Compound; Space group; System; Functional; Remark; Result
B₂Zr; #191; molybdenum impurity atoms dissolved, rich limits set by the pure elements or spontaneous vacancies, ignoring other compounds; optB86b-vdW on r²SCAN geometries; "the same calculation in r2SCAN missed its lab check; may not be converged with the cell's size; this route is in doubt"; "activation energy for Zr-vacancy-mediated diffusion at equilibrium under Zr-rich conditions, referenced to the most stable site 11.21 eV; activation energy for Zr-vacancy-mediated diffusion at equilibrium under B-rich conditions, referenced to the most stable site 8.05 eV"
nitrogen substituting for oxygen in amorphous indium gallium zinc oxide (In:Ga:Zn = 3:1:1); -; at an O site originally bonded to Zn at 2.00 Å, Zn at 2.06 Å, In at 2.12 Å, In at 2.21 Å; r²SCAN; "a learned potential made the glass; not checked against measurements, and a related check on crystals missed; the RPA puts such levels lower in energy; one site in one model"; charge-state transition level (1+/1-) under the CBM 0.39 eV